When the (110) surface of NbNiAl2 (#123) (4.0 Å film) is calculated with PBEsol, the WF is 4.40 eV. When a neutral P interstitial in B4PAsSb2 (Pmm2) (64-atom cell) is calculated with TASK (remark: doubtful: the moment doesn't fit the electron count, so bands are partly filled on this k-mesh), the total spin magnetic moment of the cell is 0.510 μ_B and the largest atomic spin magnetic moment is 0.058 μ_B. When the (100) surface of Al3B2As5 (#44) (7.4 Å film) is calculated with HSE06, the surface formation energy is 0.76 J/m2. When neutral V_Sb in Bi2Sb2Te3 (#166) (28-atom cell, from the pure elements) is calculated with r2SCAN, the formation energy is 0.85 eV. We ran HISS on the (100) surface of LaPt2Ge (#62) (11.4 Å film) and found that its WF is 4.69 eV. We ran r2SCAN on the (110) surface of Nb2VAu (P4/mmm) (4.6 Å film) and found that its surface formation energy is 1.85 J/m2. We ran PBEsol on Ta_Nb in Nb3In (#223) (1 in 24) and found that its substitutional energy is 0.14 eV. We ran HSE06 on Si_B in Li2AlBS4 (#82) (1 in 8) (remark: doubtful) and found that its total spin magnetic moment of the cell is 1 μ_B. We ran HSE06 on CuPbF6 (P-1) and found that its calculated largest eigenvalue gap in the neighborhood of the Fermi level is 3.349 eV, its calculated energy gap between occupied and unoccupied states is 3.349 eV and its largest atomic spin magnetic moment is 0.855 μ_B. When the (010) surface of Cs2Cd2SPo2 (#12) (7.1 Å film) is calculated with HISS, the electron affinity (EA) is 2.64 eV. We ran PBEsol on a film with its surfaces parallel to the (11-20) planes of In2AuCoSb2 (about 9 Å thick (on the ordered crystal's own axes), with Ag for the outermost In) and found that its calculated VBM–CBM gap is 0.00 eV. When the (11-20) surface of Cr2InCl6 (#162) (12.4 Å film) is calculated with HSE06, the electron affinity (EA) is 5.42 eV.